DFT results

MnCo2In (space group Fm-3m); HSEsol (remark: doubtful); isotropic aggregate VP: 4.819 km s⁻¹; polycrystalline shear wave velocity: 2.806 km s⁻¹; Debye temperature from elastic wave velocities: 378.6 K
rhombohedral AgCd2Ga (space group R3m, #160); SOGGA; average DOS within approximately ±0.2 eV of the Fermi level: 0.293 states/eV per atom; average Fermi velocity: 9.882 10⁵ m/s
rhombohedral InAl4SbAs4 (space group R3m, #160), (11-20) biaxial strain, ε = -1%; PET-OMAD-S (machine-learned potential) (remark: without LO-TO splitting); maximum zone-center phonon frequency (no LO-TO splitting): 369 cm⁻¹
In4GeS3 (space group I4/mmm), -1% uniaxial strain along [100]; DFT-HSE06; average DOS within approximately ±0.2 eV of the Fermi level: 0.227 states/eV per atom; E(ε) − E(0): 0.740 meV per atom; stress along the uniaxial loading direction (positive for tension): -0.968 GPa
tetragonal HfRh2Cu (space group P4/mmm, #123); rev-vdW-DF2; lowest optical phonon frequency at Γ (imaginary shown as negative): 110.0 cm⁻¹
rhombohedral Co3RhO8 (space group R-3m, #166); r2SCAN+D3(BJ) (remark: doubtful); volume per atom: 10.2 Å³/atom
orthorhombic Sn2Si3 (space group Imm2, #44), pressurized to 1.5 GPa; HISS (remark: doubtful); computed E_gap: 0.35 eV
tetragonal La2RhCuC (space group P4/mmm, #123); PET-MAD-S 1.6 (machine-learned potential) (remark: without LO-TO splitting); maximum zone-center phonon frequency (no LO-TO splitting): 745 cm⁻¹